Computed values

the reaction cyclo[CH2CHCHCHCHCH]* → C6H6* + H* on Mo(110) / RPBE//rev-vdW-DF2 (remark: not checked against measurements) / ΔE_rxn (species adsorbed separately): -0.83 eV
CCHCHCHC(ads) → CHCHCHC(ads) + C(ads) on Ru(10-11) / RPBE//rev-vdW-DF2 (remark: not checked against measurements) / ΔE_rxn (species adsorbed separately): -0.34 eV